Computed values

According to HSE06 hybrid DFT, ordered SrSi1.5Ge0.5O5 (P-1) has a calculated minimum direct band gap of 6.079 eV.
According to DFT (PBEsol), TiNbVW (F-43m) (-0.75% isotropic strain within the (001) plane) has an electronic density of states near the Fermi level (within about 0.2 eV) of 1.613 states/eV per atom, a Fermi-surface average of vF of 3.939 10⁵ m/s, a strain energy of 1.355 meV per atom and an avg. in-plane stress (+ = tension) of -2.007 GPa.
According to r²SCAN+D3(BJ), ordered Ba0.5Ca0.5HOAt (Cm) has an average ε∞ of 3.598 and a static refractive index n(0) averaged over directions of 1.897.
According to WC, ordered Ba0.5Sr0.5SbAs (Pm) (remark: doubtful) has an electronic density of states near the Fermi level (within about 0.2 eV) of 0.284 states/eV per atom.
According to DFT (PBEsol), CsRbScInO4 (P2/m) has a lowest optical phonon frequency at Γ (imaginary shown as negative) of 58.84 1/cm, an average ε∞ of 4.375 and a static refractive index n(0) averaged over directions of 2.092.
According to HSE06 hybrid DFT, LuSbO4 (P2/c) has a calculated minimum direct band gap of 4.234 eV.
At the HSE06 hybrid DFT level, BaFe2C2 (I4/mmm) (+3% isotropic strain within the (001) plane) shows a volume per atom of 14.3 A^3/atom.
According to HISS, 1T-vanadium diselenide (strained +1.5% in shear between [1-100] and [11-20]) (remark: doubtful: the cells may be in different spin or electronic states, so their differences needn't come from the stated change) has a maximum site-projected spin moment of 1.529 Bohr magnetons.
At the DFT (PBEsol) level, ordered Mg0.5Zn0.5Se0.5S0.5 (Cc) shows a volume per atom of 22.5 A^3/atom.
According to DFT (PBEsol), AlRhF6 (R-3) (-1.5% axial strain in the [1-100] direction) (remark: without LO-TO splitting) has a highest Γ-point phonon frequency of 644 1/cm.
At the HSE06 hybrid DFT level, Pt2CuLi (Fm-3m) shows an elastic stiffness c44 of 93.42 GPa and a Poisson's ratio (Hill) of 0.395.
At the LAK level, GePbSi3C4Sn (P1) (remark: doubtful: it includes the strain energy of another functional's geometry) shows a ΔH_mix relative to GeSi4C4Sn (I-4) and GePb4C4Sn (I-4) of 37.82 meV per atom.
At the optB86b-vdW level, Zr2Pb2CGe3 (Pmm2) (remark: doubtful: it relaxed to a cell whose proportions differ from the given one's by over 8%) shows an electronic density of states near the Fermi level (within about 0.2 eV) of 0.599 states/eV per atom.
At the r2SCAN meta-GGA level, InGa4P5 (R3m) (+2% uniaxial strain along [0001]) shows a strain energy of 4.171 meV per atom and a uniaxial tensile stress (negative in compression) of 3.126 GPa.
According to r²SCAN+SOC, Mo3Ag (P2/m) (remark: doubtful: it includes the strain energy of another functional's geometry) has an enthalpy of formation of 0.40 eV atom⁻¹.
According to WC, K3YLu2Te6 (C2/m) (remark: doubtful: it includes the strain energy of another functional's geometry) has a ΔH_mix relative to KLuTe2 (R-3m) and KYTe2 (R-3m) of 0.441 meV per atom.
At the PET-OMat-S (machine-learned potential) level, HfIr3 (Pm-3m) (strained +0.75% in shear between [001] and [110]) shows a lowest optical phonon frequency at Γ (imaginary shown as negative) of 122.0 1/cm.
At the rVV10 level, InGaSe2 (R3m) shows an enthalpy of formation of -0.50 eV atom⁻¹.
According to r2SCAN meta-GGA, RbNa2SbSeS3 (Cm) (on the lattice of CsNa2SbSeS3) has a mean NN distance of 2.633 angstrom and an avg. NN distance at the Rb site (18 neighbors) of 4.040 angstrom.
At the r2SCAN meta-GGA level, TiNb2Mo5 (I4/mmm) shows a volume per atom of 16.1 A^3/atom.
At the r2SCAN meta-GGA level, Cd3STe2 (Imm2) (-1% isotropic strain within the (001) plane) shows a calculated electronic band gap of 0.97 eV.
According to HSE06 hybrid DFT, gallium niobate (F-43m) (lattice fixed to that of AlNbO4) has a mean NN distance of 1.778 angstrom and an avg. NN distance at the Ga site (4 neighbors) of 1.774 angstrom.
According to DFT-LDA, half-Heusler lithium zinc arsenide (F-43m) (under 6 GPa) has a volume per atom of 15.1 A^3/atom.
According to HSEsol, CuBC4N4 (P-43m) (-4.5% uniaxial strain along [001], other dimensions held) has a lowest optical phonon frequency at Γ (imaginary shown as negative) of 47.19 1/cm.
At the HSE06+D3(BJ) level, Bi3InS6 (R3m) (+1.5% biaxial strain in the (0001) plane) shows a volume per atom of 24.2 A^3/atom.
At the r2SCAN meta-GGA level, ZnPt5 (C2/m) shows a lowest optical phonon frequency at Γ (imaginary shown as negative) of 59.12 1/cm.
At the r²SCAN+rVV10 level, Hg3S2Se (C2/c) shows a calculated electronic band gap of 1.41 eV.
According to DD-r²SCANH, LaZrTaO6 (P-31c) has a calculated electronic band gap of 6.92 eV.
At the EAM (force field) level, Fe2Co2Ni3Pt (Fmmm) shows a transverse elastic wave velocity in the polycrystal of 2.313 km s⁻¹ and a Debye characteristic temperature from elastic data of 344.4 K.
At the DFT (PBEsol) level, ordered Cd0.5Zn0.5Se0.75Te0.25 (C2) shows an electron effective mass of 0.07 m0.
According to DFT-LDA, ordered Sn0.125Ge0.125Si0.75 (Cm) has a volume per atom of 21.3 A^3/atom.
According to DFT (PBEsol), Li5AuO2Te (P4/mmm) (remark: doubtful) has an average ε∞ of 5.076 and a static refractive index n(0) averaged over directions of 2.253.